| crystal | space group | system | theory | remark | result |
|---|---|---|---|---|---|
| cubic Mg₃NiO₄ | Pm-3m | Fe replacing Ni, substitution level 1/8 | r2SCAN+rVV10 | - | maximum local spin moment 3.469 μ_B |
| tetragonal Sc₂Pt₉Ni | P4/mmm | Ag replacing Pt (site 1 of 4), substitution level 1/18 | GGA-PBEsol | - | electronic DOS in a window of about ±0.4 eV centered on the Fermi energy 0.972 states/eV per atom; spin polarisation in the vicinity of the Fermi level -5.90 % |
| orthorhombic YAlO₃ | - | Mo replacing Al, substitution level 1/8 | r²SCAN | - | net spin magnetic moment per cell 3 μ_B |
| tetragonal FeNi₂S₄ | I4₁/amd | Mn replacing Ni, substitution level 1/8 | HLE17 | doubtful | electronic DOS in a window of about ±0.4 eV centered on the Fermi energy 0.388 states/eV per atom; spin polarisation in the vicinity of the Fermi level -21.08 %; net spin magnetic moment per cell 8.562 μ_B; maximum local spin moment 3.475 μ_B |